First-principles data

At the LDA + Kubo-Greenwood on PBEsol geometries level, randomly distributed Ta_Cu substitutional defects in Cu (space group Fm3̄m) (2.9 per 100 lattice sites, atoms at rest, averaged over directions) shows a residual resistivity of 36.8 μΩ cm and a residual resistivity per defect concentration of 13 μΩ cm per % of sites.
According to optB88-vdW//rev-vdW-DF2, *Ir(CH₂CHCH₂) → *Ir + *CH₂CHCH₂ on Ir(100) (remark: this method puts whole depositions too far uphill) has a reaction energy (each species adsorbed separately) of -0.04 eV.
At the HSE06 on r²SCAN geometries level, the 36 In atoms in amorphous InGaZnO_x (In/Ga/Zn molar ratio 3/2/1) (defect-free, quenched sample 3) (remark: such values missed their lab check, which had only other elements; a learned potential made the glass) shows a mean size of the quadrupole coupling C_Q of ¹¹⁵In (over all) of 198 MHz, a mean size of the quadrupole coupling C_Q of ¹¹⁵In (over the 13 bonded to 5 O) of 210 MHz and a mean size of the quadrupole coupling C_Q of ¹¹⁵In (over the 23 bonded to 6 O) of 192 MHz.
According to hybrid DFT (HSE06), substitutional Ca on the Al site complexed with Cu at an interstitial site (Ca_{Al}–Cuᵢ) in alpha-Al₂O₃ (charge +1, spin 1/2, about C1 symmetry, nucleus: O with 4 Al at 1.93 to 2.10 Å and 1 Cu at 2.02 Å, 2.02 Å from the atom with the most spin) has a net p spin on the atom (in its PAW sphere) of 0.027 electrons.
According to hybrid DFT (HSE06), an N vacancy near the interface of Al2SiO5 on GaN(0001) (6.2 Å into the GaN from interface 2, the N face, (000-1), of GaN against Al2SiO5, at a site bonded to 4 Ga) (remark: one site in one model; this method missed its lab check) has an effective correlation energy U (charge +2) of -0.15 eV, an effective correlation energy U (charge +1) of 2.63 eV and an effective correlation energy U (charge 0) of 0.08 eV.
According to harmonic transition-state theory on rev-vdW-DF2, MoBr₄(a) + Si(a) → MoBr₃(a) + SiBr(a) on Mo₅Si₃(110) (Si-terminated) (remark: this method missed its lab check on barriers; only an estimate, as no saddle converged) has a log10 of the backward rate constant in s⁻¹ (300 °C, per site at unit coverages) of -3.6.
According to DFT (r2SCAN), an In atom (bonded to 6 O at 2.07 to 2.57 Å) in indium zinc oxide (amorphous, 2 In per 1 Zn) (defect-free, quenched sample 4) (remark: such values missed their lab check, which had only other elements; a learned potential made the glass; the sign means little, as η is near 1) has a quadrupole coupling C_Q of ¹¹⁵In of 172 MHz and a field-gradient asymmetry η of 0.94.
According to DFT (r2SCAN), a hydroxyl's O at interstitial H (charge +1) in amorphous InGaZnO_x (In/Ga/Zn molar ratio 2/3/1) (remark: such values missed their lab check; a learned potential made the glass; some sites aren't minima in HSE06; some sites include a lasting rearrangement of the glass) has a size of the quadrupole coupling C_Q of ¹⁷O (mean over the 6 sites where it's bonded to 3 In) of 5.14 MHz, a size of the quadrupole coupling C_Q of ¹⁷O (mean over the 9 sites where it's bonded to 1 In and 1 Ga) of 6.37 MHz, a size of the quadrupole coupling C_Q of ¹⁷O (mean over the 3 sites where it's bonded to 1 In and 2 Ga) of 4.72 MHz and a size of the quadrupole coupling C_Q of ¹⁷O (mean over the 4 sites where it's bonded to 1 In, 1 Ga and 1 Zn) of 5.31 MHz.
According to r²SCAN+rVV10, a single Hf adatom at an A step (with a square microfacet) of Ru(0001) (remark: this method missed its lab check on metal adatoms; the slab's magnetism may be an artefact) has an adsorption energy at the step's foot, from the free atom (negative if bound) of -8.493 eV.
According to PBE0-D3(BJ)//ωB97X-D3(BJ), the exit-channel complex of the gas-phase WH₃(O)F + AlH₃ → WH₄(O) + AlH₂F ligand exchange (singlet) (remark: not checked against measurements) has an enthalpy at 298 K relative to the separated reactants of -184.2 kJ/mol.
According to DFT (PBEsol), a supported Sn_2 cluster on a single layer of WS₂ (lowest form found, unreacted with the surface) (remark: the same calculation in r2SCAN+rVV10 missed its lab check) has a binding energy per atom against isolated adatoms (positive if bound) of 0.97 eV and an energy to detach one atom as an isolated adatom of 1.94 eV.
According to HSE06 ΔSCF on r²SCAN+rVV10 geometries, an O atom (in C2H7O3Sn; bonded to C and Sn, and to In of the surface) of the adsorbed product of the step O-Sn(OMe)3* + H2O → O-Sn(OH)(OMe)2* + MeOH (earlier: Sn(OMe)4 monomer binds at O-H and loses OMe as MeOH) on a-InGaZnO₄ (6.9 OH/nm²) (coverage 0.86 per nm²) (remark: not checked against measurements; one small patch, and a learned potential made the glass; the surface is metastable, as it has a lower form; the product may have lower forms) has a core-level O 1s binding-energy shift (relative to O bonded to C and Sn in gaseous Sn(OMe)4) of -0.79 eV.
At the PBEsol on HSE06 geometries level, substitutional Hf on the Ge site complexed with substitutional P on the Ge site (Hf_{Ge}–P_{Ge}) in hexagonal GeO₂ (charge 0, spin 1/2, about C1 symmetry, nucleus: Hf with 5 O at 1.92 to 2.23 Å, part of the defect, 4.63 Å from the atom with the most spin) (remark: this charge is never the stable one; the isotropic part lacks core polarization) shows an isotropic ¹⁷⁷Hf hyperfine coupling a of 10.4 MHz and an axial ¹⁷⁷Hf hyperfine coupling b (A∥ = a + 2b) of 0.67 MHz.
According to LAK on r²SCAN geometries, an O atom (bonded to 1 In and 1 Ga; 2.86 Å from the defect) at an O vacancy (charge +2; the missing O was bonded to 4 In; nearest metals In at 2.2 Å, In at 2.5 Å, In at 2.6 Å, In at 2.7 Å and In at 3.1 Å) in amorphous In-Ga-Zn oxide (In:Ga:Zn = 3:1:1) (remark: such values missed their lab check; a learned potential made the glass) has a quadrupole coupling C_Q of ¹⁷O of 4.51 MHz.
According to RPBE, diffusion of the interstitial C along the coincidence interface of NiAl(110) with Ta-terminated WC-type TaN(0001) (matched at 13:20 surface cells, rotated by 16.1°, TaN strained by 1.5% and -0.6%) (remark: the same calculation in r2SCAN missed its lab check; an idealized interface) has a migration barrier (along [001]) of 1.37 eV, a migration barrier (along [1-10]) of 1.37 eV, a migration barrier in the easiest direction minus the bulk's of 0.97 eV and a migration barrier in the easiest direction minus the bulk's, plus the segregation energy of -1.84 eV.
At the transition-state theory with Eckart tunneling on PBE0-D3(BJ)//ωB97X-D3(BJ) level, the gas-phase reaction CoCl₂ + HCOOH → Co(HCOO)Cl + HCl (remark: the same calculation in ωB97M-V missed its lab check on rates; overstated, as the saddle lies below the reactants) shows a log10 of the rate constant in cm³ molecule⁻¹ s⁻¹ (100 °C, high-pressure limit) of -10.8, a log10 of the rate constant in cm³ molecule⁻¹ s⁻¹ (200 °C, high-pressure limit) of -11.0, a log10 of the rate constant in cm³ molecule⁻¹ s⁻¹ (300 °C, high-pressure limit) of -11.3 and a log10 of the rate constant in cm³ molecule⁻¹ s⁻¹ (400 °C, high-pressure limit) of -11.5.